Compound & Space group & Case & Functional & Remark & Result & experiment \\
\hline
CeRh$_{2}$Si & Cmcm & - & DFT-r2SCAN & - & formation energy per atom -1.1 eV/atom & - \\
Ga$_{7}$Te$_{10}$(21$\bar{3}$1) surface & R32 & - & r²SCAN+rVV10 & perhaps lowered by a distortion & E$_{surf}$ 0.5 J m⁻² & - \\
InCr(BO3)2 & R-3 & - & DFT-HSE06 & - & computed energy band gap 5.0 eV & - \\
Ca2Cu(PO4)2 & C2/m & - & r²SCAN+U & - & net spin moment 0.0 μB per atom & - \\
alpha-copper(II) orthovanadate & - & - & r²SCAN+U & - & density ρ 4.49 g cm⁻³; signed distance to the hull of all other phases (positive above) 7 meV/atom & density = 4.5 g/cm³ (mcbirneyite, calculated from X-ray cell) \\
vanadium monoxide & Pmmn & - & r²SCAN+U & - & thermal-conductivity-weighted median phonon mean free path Λ$_{50}$ at 300 K (Boltzmann transport, r2SCAN with Hubbard U) 76.1 nm; four-phonon contribution to the total scattering rate of heat-carrying phonons at 300 K (BTE, r2SCAN+U) 6.2 %; gain in phonon thermal conductivity at 300 K with a single isotope per element (r2SCAN with a Hubbard U) 0.07 % & - \\
HgGeS & P2$_{1}$/m & - & r²SCAN+rVV10 & - & density ρ 6.96 g cm⁻³; signed distance to the hull of all other phases (positive above) 79 meV/atom; cohesive energy (E$_{coh}$) 2.73 eV/atom & - \\
V$_{3}$Fe & Pm$\bar{3}$n & wavelength: 633, thickness: 10 & DFT-PBEsol & - & lowest plasma energy ħω_p over all polarisations 4.29 eV; intermediate-to-maximum principal plasma frequency ratio 1; power reflection coefficient at 633 nm 71 %; localised surface plasmon Q factor (−ε$_{1}$/ε$_{2}$) for 633 nm light 0.29; CIELAB lightness 87; CIELAB red–green component -1 & - \\